Computed values

Task: estimate the PBEsol result for a sheet of CdTiCl6.
Answer: frequency of the lowest Γ-point optical mode (negative values denote imaginary frequencies) 35.10 cm⁻¹